According to LAK on r²SCAN geometries, an O atom (bonded to 2 In and 1 Zn; 3.72 Å from the defect) at an O vacancy holding one H (charge +1; as H on metal; the missing O was bonded to 2 In and 1 Ga; nearest metals Ga at 1.9 Å, In at 2.0 Å, In at 2.4 Å, Ga at 3.3 Å and Zn at 3.4 Å) in amorphous InGaZnO4 (cooled at 3 K/ps) (remark: such values missed their lab check; a learned potential made the glass) has a NQCC C_Q for ¹⁷O of 4.30 MHz.